Computed values

Formula	Symmetry	Method	Signed inversion gap at the r2SCAN level (positive if normal, negative if inverted) [eV]
Na2MgPb	P63/mmc	r2SCAN with spin-orbit coupling	-0.69
tetragonal BaMgSn	#129	r2SCAN with spin-orbit coupling	-0.08